Calculated properties

- rhombohedral Fe$_{3}$Pt (space group R$\bar{3}$m, no. 166): r2SCAN saturation magnetisation μ_0M_s 2.04 T, spin polarization at the Fermi level -45 % [observed: Fe3Pt (Cu3Au (L1_2) type, ordered, Pm-3m): saturation moment per atom = 2.2 μB (extrapolated to 0 K, magnetization)]
- tetragonal AgBa$_{5}$In$_{4}$ (space group P4/mmm, no. 123): r2SCAN In 5p orbital occupancy per atom 2.6, mean energy of the filled indium 5p states measured from the Fermi level -0.99 eV
- triclinic C$_{16}$H$_{10}$BrF$_{3}$N$_{2}$O (space group P$\bar{1}$, no. 2): r2SCAN+rVV10 mean atomic volume 11.0 Å³/atom
- C12H6CdF2N2O4 (space group C2/c): r2SCAN+rVV10 shifted to the HSE06 gap refractive index in the long-wavelength limit 1.76, optical permittivity ε$_{opt}$ 3.11, optical constant n at 589 nm 1.80, static electronic birefringence 0.314, birefringence Δn at 589 nm 0.348, Abbe number V$_{d}$ 28
- GaP3O9 (space group P21/c): r2SCAN Pugh's ductility index (B/G) 1.42, longitudinal wave velocity 6.43 km/s, transverse speed of sound 3.88 km/s, average speed of sound 4.29 km/s, Θ$_{D}$ 523 K, theoretical minimum κ$_{L}$ 1.3 W m-1 K-1
- K2PmYS4 (space group P2/m): r2SCAN+rVV10 shifted to the HSE06 gap refractive index in the long-wavelength limit 2.16, optical permittivity ε$_{opt}$ 4.66, optical constant n at 589 nm 2.26, static electronic birefringence 0.107, birefringence Δn at 589 nm 0.136, Abbe number V$_{d}$ 15
- rhombohedral Ca$_{3}$Cu$_{2}$Pd$_{7}$ (space group R$\bar{3}$m, no. 166): r2SCAN mean atomic volume 17.8 Å³/atom
- ZrIrPdIn (space group F-43m): r2SCAN absorptive part of the interband relative permittivity at 3 eV 17, absorptive part of the interband relative permittivity at 5 eV 12
- orthorhombic Au$_{3}$Ca$_{4}$Ge (space group Pmm2, no. 25): r2SCAN σ$_{abs}$/V for a small spherical nanoparticle in water at λ = 400–700 nm 29 μm²/μm³, σ$_{abs}$/V for a small spherical nanoparticle in water at λ = 700–1350 nm 7.5 μm²/μm³
- BaAg10Zn2 (space group Fmmm): r2SCAN absorptive part of the interband relative permittivity at 0.5 eV 107, absorptive part of the interband relative permittivity at 0.75 eV 64, absorptive part of the interband relative permittivity at 1 eV 51, absorptive part of the interband relative permittivity at 1.25 eV 40, absorptive part of the interband relative permittivity at 1.5 eV 24, absorptive part of the interband relative permittivity at 2 eV 9.2
- hexagonal C$_{2}$CuHf$_{4}$Sn (space group P$\bar{6}$m2, no. 187): r2SCAN volumetric mass density 11.7 g/cm3
- monoclinic Br$_{7}$CsSn$_{3}$ (space group C2/m, no. 12): r2SCAN+rVV10 mean atomic volume 32.9 Å³/atom